Simulation summary

Within PBE, AuGaAl in R-3m is found to have a density of states within about 0.2 eV of the Fermi level of 0.279 states/eV per atom.

The (111) surface of vacancy-ordered double perovskite cesium hexaiodostannate (thickness t = 20.9 Å) was studied in HSE06@PBE, where its calculated band gap equals 1.12 eV.